Formula & Symmetry & Case & Theory & Result \\
\hline
Fe$_{3}$GaC & R$\bar{3}$m & - & r2SCAN & heat of formation 0.0 eV atom⁻¹ \\
Ca$_{3}$CdZnAs$_{2}$Se$_{2}$ & R3m & - & r²SCAN+rVV10 & calculated direct band gap 1.21 eV \\
Cd$_{3}$SiO$_{5}$ & P4/nmm & neutral vacant O site (Va$_{\mathrm{O}}$) & r2SCAN & total magnetic moment change ΔM upon vacancy formation 0.00 Bohr magnetons \\
Rb$_{2}$CeO$_{3}$ & C2/m & - & derived from HSE06, and from the study of self-trapping (r²SCAN, with the carrier's self-interaction removed) & calculated bandgap minus the depth of the self-trapped hole (STH) level 2.19 eV \\
K$_{2}$Pd$_{5}$AlAs$_{2}$ & I4/mmm & - & r2SCAN & heat of formation -0.6 eV atom⁻¹ \\
2H-WSeS & - & - & r2SCAN & magnetization M 0.0 Bohr magnetons per atom \\
CrGe2 & I4/mcm & - & PBEsol & calculated electronic band gap 0.0 eV \\
Cd$_{8}$Al$_{11}$Sn$_{8}$As$_{27}$ & I$\bar{4}$m2 & - & r²SCAN+rVV10 & mass per unit volume 4.98 g/cm3; E$_{coh}$ 3.31 eV atom⁻¹; DOS at the Fermi level 0.01 per eV per atom \\
CsYSe$_{2}$ & R$\bar{3}$m & - & r²SCAN+rVV10 & magnetization M 0.0 Bohr magnetons per atom \\
CdBe$_{4}$Te$_{5}$ & Imm2 & - & G0W0@r²SCAN (with r²SCAN's spin-orbit coupling added) & calculated minimum direct band gap (G0W0+SOC) 2.66 eV; calculated E$_{g}$,dir − E$_{g}$ (G0W0+SOC) 0.10 eV \\
Pb$_{3}$Ge$_{2}$Se$_{6}$ & R$\bar{3}$c & - & r2SCAN & incompressibility 25 GPa \\
Cu$_{2}$VO$_{4}$ & I4$_{1}$/amd & - & r²SCAN+U & maximum on-site magnetic moment 0.41 Bohr magnetons; J$_{s}$ 0.15 T; magnitude of the spin polarisation of the Fermi-level density of states 100 %; energy of the lowest non-ferromagnetic order relative to the ferromagnetic state 8 meV per magnetic atom \\